Crystal, Space group, System, Method, Mean distance from S to its 4 nearest neighbours [Å]
AgAlSeS, I212121, 1 + 1 superlattice, GGA-PBEsol, 2.390
CuGaSeS, I212121, 1 + 1 superlattice, GGA-PBE, 2.327
CdZnSeS, Pmm2, 3 + 3 superlattice, GGA-PBE, 2.480